Simulation summary

| Formula | Case | Functional | Remark | IAO atomic charge of oxygen in the electronic ground state [e] |
|---|---|---|---|---|
| amorphous HfO2 on amorphous SiO2 | O atom (bonded to 2 Si at 1.64 to 1.81 Å and 1 Hf at 2.21 Å; 2.2 Å from the defect's centre; 1.8 Å into the amorphous SiO2 from the interface) at interstitial H (charge -1; 0.9 Å into the amorphous SiO2 from the interface) in a stack | HSE06 | one small model of the interface | -0.85 |
| amorphous HfO2 on amorphous InGaZnO4 | O atom (bonded to 1 Ga at 1.86 Å and 2 Hf at 2.02 to 2.13 Å; 0.7 Å into the amorphous HfO2 from the interface) in a stack | HSE06 | one small model of the interface | -0.77 |